Calculated properties

* Ir grown on Ir(100) by thermal ALD from alternating exposures to (MeCp)Ir(cod) and N<sub>2</sub>H<sub>4</sub>, doses: 10 Pa for 2 s then 100 Pa for 10 s, with 5 s purges, cod: 1,5-cyclooctadiene: a mean-field microkinetic model on RPBE//rev-vdW-DF2 (worse than guessing on published processes) (remark: this model missed its lab check; the model has no sink for the precursor's carbon, so any that stays limits growth; no growth of Ir; that may be false, as this functional puts deposition too far uphill) net GPC (Ir, 100 °C) 0.00 atoms/nm², net GPC (Ir, 200 °C) 0.00 atoms/nm², net GPC (Ir, 300 °C) 0.00 atoms/nm², net GPC (Ir, 400 °C) 0.00 atoms/nm²